* amorphous InGaZnO4 (cooled at 270 K/ps), O atom (bonded to 3 In and 1 Zn; 2.80 Å from the defect) at interstitial H (charge -1; as H on metal; nearest metals In at 1.8 Å, Zn at 2.0 Å, Zn at 2.5 Å, Ga at 3.2 Å and Zn at 3.2 Å): HSE06 on r2SCAN geometries (remark: such values missed their lab check; a learned potential made the glass; usually not the lowest form at this charge; includes a lasting rearrangement of the glass) ¹⁷O C_Q -1.91 MHz
* amorphous In-Ga-Zn oxide (In:Ga:Zn = 2:1:1), O atom (bonded to 2 In and 1 Ga; 3.38 Å from the defect) at interstitial H (charge +1; as a hydroxyl; nearest metals In at 2.6 Å, In at 2.8 Å, In at 2.8 Å, In at 3.0 Å and Ga at 3.1 Å): LAK on r2SCAN geometries (remark: such values missed their lab check; a learned potential made the glass) ¹⁷O C_Q 5.45 MHz
* amorphous In-Ga-Zn oxide (In:Ga:Zn = 1:2:1), O atom (bonded to 1 In and 2 Ga; 3.28 Å from the defect) at interstitial H (charge +1; as a hydroxyl; nearest metals Ga at 2.4 Å, Ga at 2.4 Å, Zn at 2.4 Å, Ga at 2.7 Å and Zn at 2.9 Å): DFT-r2SCAN (remark: such values missed their lab check; a learned potential made the glass) ¹⁷O C_Q 5.60 MHz, asymmetry η_Q of the quadrupole coupling tensor 0.53
* non-crystalline In–Ga–Zn oxide with [In]:[Ga]:[Zn] = 2:1:2, O atom (bonded to 3 In; 3.43 Å from the defect) at an O vacancy (charge 0; the missing O was bonded to 1 In, 1 Ga and 1 Zn; nearest metals Ga at 1.5 Å, Zn at 1.6 Å, In at 2.2 Å, Zn at 3.3 Å and Zn at 3.4 Å): HSE06 on r2SCAN geometries (remark: such values missed their lab check; a learned potential made the glass) ¹⁷O C_Q 2.85 MHz
* amorphous In-Ga-Zn oxide (In:Ga:Zn = 2:3:1), O atom (bonded to 2 In, 1 Ga and 1 Zn; to 1 In, 1 Ga and 1 Zn without the defect; 3.42 Å from the defect) at an O vacancy holding one H (charge -1; as H on metal; the missing O was bonded to 1 In, 2 Ga and 1 Zn; nearest metals Zn at 1.5 Å, Ga at 1.8 Å, Ga at 2.1 Å, Zn at 2.6 Å and In at 3.6 Å): HSE06 on r2SCAN geometries (remark: such values missed their lab check; a learned potential made the glass; metals trap two of the electrons, and in HSE06 such forms are almost never as stable as charge +1) ¹⁷O C_Q 3.67 MHz
* non-crystalline In–Ga–Zn oxide with [In]:[Ga]:[Zn] = 3:1:2, O atom (bonded to 2 In and 2 Zn; 2.98 Å from the defect) at interstitial H (charge -1; as a hydroxyl; nearest metals Ga at 2.3 Å, In at 2.7 Å, In at 2.7 Å, Zn at 3.1 Å and In at 3.2 Å): HSE06 on r2SCAN geometries (remark: such values missed their lab check; a learned potential made the glass; metals trap two of the electrons, and in HSE06 such forms are almost never as stable as charge +1; includes a lasting rearrangement of the glass) ¹⁷O C_Q 3.30 MHz
* amorphous In-Ga-Zn oxide (In:Ga:Zn = 2:2:1), O atom (bonded to 1 In and 2 Ga at 1.80 to 2.15 Å), defect-free, quenched sample 5: DFT-r2SCAN (remark: such values missed their lab check; a learned potential made the glass) ¹⁷O C_Q 5.20 MHz, asymmetry η_Q of the quadrupole coupling tensor 0.21
* non-crystalline In–Ga–Zn oxide with [In]:[Ga]:[Zn] = 5:1:6, O atom (bonded to 2 In and 2 Zn; 2.98 Å from the defect) at an O vacancy (charge +2; the missing O was bonded to 3 In and 1 Zn; nearest metals In at 2.4 Å, In at 2.5 Å, Zn at 2.7 Å, In at 2.9 Å and Zn at 3.1 Å): DFT-r2SCAN (remark: such values missed their lab check; a learned potential made the glass) ¹⁷O C_Q -2.28 MHz, asymmetry η_Q of the quadrupole coupling tensor 0.49